{"formula": "(10-11) GB in Ru with B inserted in interstice 1", "xc": "r2SCAN (our DFT code, relaxing)", "segregation energy per defect [eV]": -1.15, "boundary energy [J/m²]": -0.8, "excess volume [Å]": 0.521, "specific resistance [fΩ m²]": 0.5476}
{"formula": "second structural variant of the Σ9(114) W boundary with Si segregated to the spacious substitutional site", "xc": "r2SCAN (VASP, on a learned potential's structure, coarse mesh)", "segregation energy per defect [eV]": -0.256}
{"formula": "a Σ5(310) grain boundary in Mo with S for its roomy atom and its tight atom taken out, in a 2-fold cell", "xc": "PET-MAD (a learned potential)", "segregation energy per defect [eV]": -0.892, "excess volume [Å]": 0.964}
{"formula": "Σ3(111) grain boundary in Cu, second form, with its roomy atom taken out and O for its tight atom, in a 3-fold cell", "xc": "PET-MAD (a learned potential)", "segregation energy per defect [eV]": -0.158, "boundary energy [J/m²]": 0.933, "excess volume [Å]": 1.46}